At the r²SCAN level, a Ge dangling bond (backed by two Si and one Ge) with added OH near the interface of SiO2 on relaxed Si0.5Ge0.5(001) (in the Si0.5Ge0.5, 0.5 Å away from interface 2) (remark: one site in one model; the site was built around H, so may be tight; a lower structure may be missing; not checked against measurements) shows an energy released on binding a free OH radical (positive if bound), charge 0 throughout of 3.84 eV, an OH dissociation energy to the free OH radical, Fermi level at the valence-band edge of Si0.5Ge0.5 of 3.75 eV, a binding energy (positive if bound) relative to a free OH radical, Fermi level at mid-gap of Si0.5Ge0.5 of 3.45 eV and a binding energy (positive if bound) relative to a free OH radical, Fermi level at the CBM of Si0.5Ge0.5 of 3.15 eV.